DFT results

[r²SCAN] SrLa3Hf2Ru2O12 in P1: bulk modulus B = 180 GPa
[r²SCAN] TlAgI2 in I4/mcm: bulk modulus B = 21 GPa